Simulation summary

Calculations on vanadium selenide (VSe4) [C2/c] with r2SCAN+rVV10 yield a phonon free energy at 50 K of 31 meV per atom, a phonon free energy at 100 K of 26 meV per atom, a phonon free energy at 200 K of 4 meV per atom, a phonon free energy at 298 K of -28 meV per atom, a phonon free energy at 600 K of -168 meV per atom and a phonon free energy at 1000 K of -414 meV per atom.
With r2SCAN+rVV10, we obtain for Al2TeSe4 [I4/m] a phonon free energy at 50 K of 33 meV per atom, a phonon free energy at 100 K of 29 meV per atom, a phonon free energy at 200 K of 8 meV per atom, a phonon free energy at 298 K of -22 meV per atom, a phonon free energy at 600 K of -159 meV per atom and a phonon free energy at 1000 K of -398 meV per atom.
With r²SCAN, we obtain for nickel boride (Ni2B) [I4/mcm] a phonon free energy at 50 K of 57 meV per atom, a phonon free energy at 100 K of 56 meV per atom, a phonon free energy at 200 K of 47 meV per atom, a phonon free energy at 298 K of 30 meV per atom, a phonon free energy at 600 K of -61 meV per atom and a phonon free energy at 1000 K of -239 meV per atom.
With r2SCAN+U+rVV10, we obtain for Bi2FeO(SeO3)2Cl3 [P21/m] a phonon free energy at 50 K of 53 meV per atom, a phonon free energy at 100 K of 50 meV per atom, a phonon free energy at 200 K of 35 meV per atom, a phonon free energy at 298 K of 12 meV per atom, a phonon free energy at 600 K of -97 meV per atom and a phonon free energy at 1000 K of -299 meV per atom.
Calculations on YMn2Si2 [I4/mmm] with r²SCAN yield a phonon free energy at 50 K of 46 meV per atom, a phonon free energy at 100 K of 45 meV per atom, a phonon free energy at 200 K of 33 meV per atom, a phonon free energy at 298 K of 13 meV per atom, a phonon free energy at 600 K of -90 meV per atom and a phonon free energy at 1000 K of -285 meV per atom.
With r2SCAN+U, we obtain for CaNi2FeP3O12 [Imma] a phonon free energy at 50 K of 88 meV per atom, a phonon free energy at 100 K of 87 meV per atom, a phonon free energy at 200 K of 80 meV per atom, a phonon free energy at 298 K of 67 meV per atom, a phonon free energy at 600 K of -6 meV per atom and a phonon free energy at 1000 K of -154 meV per atom.
Calculations on CrTa2F12 [P-1] with r2SCAN+U+rVV10 yield a phonon free energy at 50 K of 54 meV per atom, a phonon free energy at 100 K of 51 meV per atom, a phonon free energy at 200 K of 36 meV per atom, a phonon free energy at 298 K of 13 meV per atom, a phonon free energy at 600 K of -97 meV per atom and a phonon free energy at 1000 K of -298 meV per atom.
Calculations on barium ruthenium oxide (BaRu2O8) [C2/m] with r²SCAN yield a phonon free energy at 50 K of 60 meV per atom, a phonon free energy at 100 K of 56 meV per atom, a phonon free energy at 200 K of 37 meV per atom, a phonon free energy at 298 K of 11 meV per atom, a phonon free energy at 600 K of -107 meV per atom and a phonon free energy at 1000 K of -319 meV per atom.
Calculations on bartelkeite (PbFeGe3O7(OH)2·H2O) with r2SCAN+U yield a phonon free energy at 50 K of 121 meV per atom, a phonon free energy at 100 K of 119 meV per atom, a phonon free energy at 200 K of 111 meV per atom, a phonon free energy at 298 K of 97 meV per atom, a phonon free energy at 600 K of 22 meV per atom and a phonon free energy at 1000 K of -127 meV per atom.
With r²SCAN, we obtain for zinc gallium chromium sulfide (Zn3Ga2Cr12S24) [I-4m2] a phonon free energy at 50 K of 47 meV per atom, a phonon free energy at 100 K of 45 meV per atom, a phonon free energy at 200 K of 34 meV per atom, a phonon free energy at 298 K of 13 meV per atom, a phonon free energy at 600 K of -90 meV per atom and a phonon free energy at 1000 K of -284 meV per atom.
With r2SCAN+rVV10, we obtain for silver scandium aluminum telluride (Ag2ScAlTe4) [I-4] a phonon free energy at 50 K of 22 meV per atom, a phonon free energy at 100 K of 14 meV per atom, a phonon free energy at 200 K of -16 meV per atom, a phonon free energy at 298 K of -57 meV per atom, a phonon free energy at 600 K of -225 meV per atom and a phonon free energy at 1000 K of -508 meV per atom.
Calculations on Y4C7 [P21/c] with r²SCAN yield a phonon free energy at 50 K of 84 meV per atom, a phonon free energy at 100 K of 82 meV per atom, a phonon free energy at 200 K of 73 meV per atom, a phonon free energy at 298 K of 57 meV per atom, a phonon free energy at 600 K of -27 meV per atom and a phonon free energy at 1000 K of -190 meV per atom.
With r2SCAN+rVV10, we obtain for AsSeI [P2_1/c] a phonon free energy at 50 K of 21 meV per atom, a phonon free energy at 100 K of 13 meV per atom, a phonon free energy at 200 K of -16 meV per atom, a phonon free energy at 298 K of -56 meV per atom, a phonon free energy at 600 K of -223 meV per atom and a phonon free energy at 1000 K of -504 meV per atom.
Calculations on the Ho-Tl compound HoTl [Pm-3m] with r²SCAN yield a phonon free energy at 50 K of 11 meV per atom, a phonon free energy at 100 K of 0.0 meV per atom, a phonon free energy at 200 K of -38 meV per atom, a phonon free energy at 298 K of -89 meV per atom, a phonon free energy at 600 K of -288 meV per atom and a phonon free energy at 1000 K of -612 meV per atom.
With r2SCAN+U, we obtain for CaCrTiP3O12 [R3c] a phonon free energy at 50 K of 92 meV per atom, a phonon free energy at 100 K of 91 meV per atom, a phonon free energy at 200 K of 84 meV per atom, a phonon free energy at 298 K of 70 meV per atom, a phonon free energy at 600 K of -2 meV per atom and a phonon free energy at 1000 K of -149 meV per atom.
Calculations on Ho2SiO5 [P2_1/c] with r²SCAN yield a phonon free energy at 50 K of 75 meV per atom, a phonon free energy at 100 K of 73 meV per atom, a phonon free energy at 200 K of 64 meV per atom, a phonon free energy at 298 K of 48 meV per atom, a phonon free energy at 600 K of -36 meV per atom and a phonon free energy at 1000 K of -202 meV per atom.